BiSbTe3 [Cm, monoclinic]
functional: PBE+D3(BJ)
remark: doubtful
mean density of states in a window of roughly ±0.2 eV centred on E_F: 0.045 states/eV per atom